Computed values

DFT (LDA) predicts that Cl on the N site (Cl<sub>N</sub>) (next to 6 Hf) in C1 Hf3 N2 Zr1 (R3m) (1 in every 8 substituted) has a DOS near E<sub>F</sub> (about ±0.4 eV) of 0.426 states/eV per atom.

hybrid DFT (HSE06) gives W on the Ta site (W<sub>Ta</sub>) in Ge2 Ta1 (P3<sub>2</sub>12) (1 in every 9 substituted) a DOS near E<sub>F</sub> (about ±0.4 eV) of 0.253 states/eV per atom.